Simulation summary

Formula, Case, Method, Remark, "log10 of the reactive sticking probability at 300 °C, assuming no blocking by the layer"
adsorbed CH3OH → adsorbed CH3O + adsorbed H on Ru(0001) bearing 1.9 adsorbed chd per nm², "1.59 nm² cell, chd: 1,3-cyclohexadiene", harmonic transition-state theory on r2SCAN+rVV10//rev-vdW-DF2, the same calculation in rev-vdW-DF2 missed its lab check on clean surfaces' barriers; any barrier to entering the layer is left out, -1.2